Simulation summary

Compound, Symmetry, System, Theory, Average DOS within approximately ±0.2 eV of the Fermi level [states/eV per atom], DOS spin polarization near EF [%], Largest atomic spin magnetic moment [μB]
tetragonal LaCr2P2, "I4/mmm, No. 139", "(101) facet, 3.6 Å thick film", DFT-r2SCAN, 0.554, 49.82, 3.545